Simulation summary

| Formula | Symmetry | Case | Method | ΔE_sub [eV] |
|---|---|---|---|---|
| ScRuGa3 | Pm-3m | Zn on the Ga site (14-fold site), on 1 of 18 sublattice sites | PET-MAD-S 1.6 (machine-learned potential) | 0.15 |